{"formula": "hydroxylated α-cristobalite SiO2(101) (single silanols, 4.9 OH/nm²)", "case": "reaction O-H* + Ge2H6 → O-GeH3* + GeH4 (first ligand exchange; GeH3 = germyl), slab area 1.63 nm² per cell", "xc": "transition-state theory on HSE06-D3(BJ)//r²SCAN+rVV10", "remark": "r2SCAN+rVV10 missed its lab check on barriers", "log10 of the rate constant (s⁻¹) for reaction from the adsorbed state at 300 °C": -5.3, "log10 of the rate constant (s⁻¹) for reaction from the adsorbed state at 400 °C": -2.8}